Calculated properties

formula; case; functional; remark; effective coordination number in cation layer 7 (counted from the polarization's positive face); effective coordination number in cation layer 8 (counted from the polarization's positive face)
slab model of the orthorhombic Pca21 HfO2 (101) surface (free-standing, 8 cation layers); c-axis polarization, substitution of 2 Cl for one O on both sides of the slab (1 per side, cell area 36 Å²); r²SCAN+rVV10; "not checked against measurements; it may have no barrier to the lower form; only metastable"; 6.2; 5.6